{"formula": "(100)-oriented alpha-ThSi2-type lanthanum disilicide surface", "sg": "I41/amd, tetragonal", "case": "slab thickness = 6.4 Å", "xc": "DFT-PBE", "N(E) within ~0.2 eV of E_F [states/eV per atom]": 0.621}
{"formula": "ε-Ti2N", "sg": "P42/mnm", "case": "(100) surface, 12.4 Å film", "xc": "RPBE", "N(E) within ~0.2 eV of E_F [states/eV per atom]": 0.881}
{"formula": "ruthenium metal (Ru)", "case": "(0001) surface plane, slab thickness = 4.3 Å", "xc": "LDA+SOC", "N(E) within ~0.2 eV of E_F [states/eV per atom]": 1.390}
{"formula": "β-brass (CuZn)", "sg": "Pm-3m, cubic", "xc": "DFT-PBEsol", "N(E) within ~0.2 eV of E_F [states/eV per atom]": 0.244, "⟨v_F⟩ [10⁵ m/s]": 13.49}
{"formula": "(010)-oriented Ni2GaBi surface", "sg": "Pmc21, orthorhombic", "case": "slab thickness = 12.0 Å", "xc": "DFT-PBEsol", "N(E) within ~0.2 eV of E_F [states/eV per atom]": 0.425}
{"formula": "PtSn4", "sg": "Ccce", "xc": "DFT-PBE", "N(E) within ~0.2 eV of E_F [states/eV per atom]": 0.334}
{"formula": "Ta3As2P", "sg": "Imm2", "case": "(010) surface, 15.2 Å film", "xc": "DFT-PBEsol", "N(E) within ~0.2 eV of E_F [states/eV per atom]": 0.349}
{"formula": "titanium diantimonide (TiSb2)", "sg": "I4/mcm, tetragonal", "case": "(101) surface plane, slab thickness = 8.7 Å", "xc": "DFT-PBEsol", "N(E) within ~0.2 eV of E_F [states/eV per atom]": 0.675}
{"formula": "metallic lead (Pb)", "case": "(0001) film, thickness ≈ 12 Å, Cd substituted for the outermost Pb", "xc": "MS2", "N(E) within ~0.2 eV of E_F [states/eV per atom]": 0.484}
{"formula": "(11-20)-oriented PtCu2 surface", "sg": "P-3m1, trigonal", "case": "slab thickness = 5.4 Å", "xc": "DFT-PBE", "N(E) within ~0.2 eV of E_F [states/eV per atom]": 0.420}
{"formula": "(010)-oriented MgCu2O3 surface", "sg": "Pmmn, orthorhombic", "case": "slab thickness = 19.0 Å", "xc": "DFT-PBE", "N(E) within ~0.2 eV of E_F [states/eV per atom]": 0.376, "largest local spin magnetic moment μ_spin [μB]": 0.341}
{"formula": "AgPt3Au2", "sg": "C2", "case": "(100) surface, 9.3 Å film", "xc": "DFT-r2SCAN", "N(E) within ~0.2 eV of E_F [states/eV per atom]": 0.731}
{"formula": "MoSeTe", "sg": "P21/m, monoclinic", "case": "sheet, 3-layer", "xc": "PBE+D3(BJ)", "N(E) within ~0.2 eV of E_F [states/eV per atom]": 0.345}
{"formula": "(110)-oriented gamma''-iron mononitride surface", "case": "slab thickness = 8.9 Å", "xc": "RPBE", "remark": "doubtful", "N(E) within ~0.2 eV of E_F [states/eV per atom]": 0.624}
{"formula": "(001)-oriented Ta2NbGe3Si3 surface", "sg": "C2, monoclinic", "case": "slab thickness = 6.7 Å", "xc": "DFT-PBE", "N(E) within ~0.2 eV of E_F [states/eV per atom]": 0.760}
{"formula": "(100)-oriented α-titanium(II) oxide surface", "case": "slab thickness = 12.3 Å", "xc": "DFT-PBEsol", "N(E) within ~0.2 eV of E_F [states/eV per atom]": 0.614}
{"formula": "3R-niobium(IV) selenide", "xc": "PBE+D3(BJ)", "N(E) within ~0.2 eV of E_F [states/eV per atom]": 0.870, "⟨v_F⟩ [10⁵ m/s]": 2.617}
{"formula": "TiW4", "sg": "Fmmm", "case": "(010) surface, 6.7 Å film", "xc": "DFT-PBE", "N(E) within ~0.2 eV of E_F [states/eV per atom]": 1.084}
{"formula": "(001)-oriented Ni3Sn4 surface", "sg": "C2/m, monoclinic", "case": "slab thickness = 10.0 Å", "xc": "DFT-r2SCAN", "N(E) within ~0.2 eV of E_F [states/eV per atom]": 0.544}
{"formula": "FeB-type titanium monosilicide", "xc": "LDA (VWN)", "N(E) within ~0.2 eV of E_F [states/eV per atom]": 0.304}
{"formula": "B2 FeRh", "sg": "Pm-3m", "case": "(110) surface, 8.4 Å film", "xc": "DFT-r2SCAN", "N(E) within ~0.2 eV of E_F [states/eV per atom]": 0.556, "spin polarization P close to the Fermi level [%]": -60.87, "largest local spin magnetic moment μ_spin [μB]": 3.395}
{"formula": "copper(II) telluride (CuTe)", "sg": "Fm-3m, cubic", "xc": "DFT-PBE", "N(E) within ~0.2 eV of E_F [states/eV per atom]": 0.493, "⟨v_F⟩ [10⁵ m/s]": 9.614}
{"formula": "manganese selenophosphate (MnPSe3)", "sg": "C2/m, monoclinic", "case": "sheet, 2-layer", "xc": "rev-vdW-DF2", "N(E) within ~0.2 eV of E_F [states/eV per atom]": 0.411, "spin polarization P close to the Fermi level [%]": 50.82, "largest local spin magnetic moment μ_spin [μB]": 4.022}
{"formula": "(100)-oriented Mo2Ga5 surface", "sg": "P4/mbm, tetragonal", "case": "slab thickness = 9.1 Å", "xc": "DFT-PBE", "N(E) within ~0.2 eV of E_F [states/eV per atom]": 0.529}
{"formula": "NiCu", "sg": "P-6m2", "xc": "DFT-r2SCAN", "N(E) within ~0.2 eV of E_F [states/eV per atom]": 0.768, "⟨v_F⟩ [10⁵ m/s]": 3.626, "spin polarization P close to the Fermi level [%]": -42.08, "largest local spin magnetic moment μ_spin [μB]": 0.278}
{"formula": "La", "case": "(0001) film, about 9 Å thick, with Y for the outermost La", "xc": "DFT (LDA)", "N(E) within ~0.2 eV of E_F [states/eV per atom]": 2.287}
{"formula": "(11-20)-oriented NiPd surface", "sg": "R-3m, rhombohedral", "case": "slab thickness = 5.3 Å", "xc": "DFT (LDA)", "N(E) within ~0.2 eV of E_F [states/eV per atom]": 1.708, "spin polarization P close to the Fermi level [%]": -82.61, "largest local spin magnetic moment μ_spin [μB]": 0.936}
{"formula": "MoPt2-type VPt2", "sg": "Immm", "case": "(010) surface, 3.8 Å film", "xc": "DFT-PBE", "N(E) within ~0.2 eV of E_F [states/eV per atom]": 1.789}
{"formula": "HfMoP2", "sg": "Imm2", "case": "(010) surface, 5.1 Å film", "xc": "DFT-PBE", "N(E) within ~0.2 eV of E_F [states/eV per atom]": 0.715}
{"formula": "β-zirconium monosilicide", "xc": "WC", "N(E) within ~0.2 eV of E_F [states/eV per atom]": 0.274, "⟨v_F⟩ [10⁵ m/s]": 4.726}
{"formula": "(100)-oriented NbMoSi4 surface", "sg": "Cmmm, orthorhombic", "case": "slab thickness = 6.9 Å", "xc": "DFT-PBE", "N(E) within ~0.2 eV of E_F [states/eV per atom]": 0.794}
{"formula": "lanthanum monoiodide (LaI)", "sg": "P63/mmc, hexagonal", "case": "(11-20) surface plane, slab thickness = 8.0 Å", "xc": "DFT-PBEsol", "N(E) within ~0.2 eV of E_F [states/eV per atom]": 0.901}